Simulation summary

1. Mo3S2SeTe3 (Cm), In substituting for Mo (next to 1 S, 2 Se and 3 Te), 1 in 15: rVV10 total spin magnetic moment of the cell 3 μB, largest on-site spin moment 0.335 μB
2. Pt2Pd4In(001) surface (C2/m, #12), t_film = 12.5 Å: r²SCAN average DOS within approximately ±0.2 eV of the Fermi level 0.878 states/eV per atom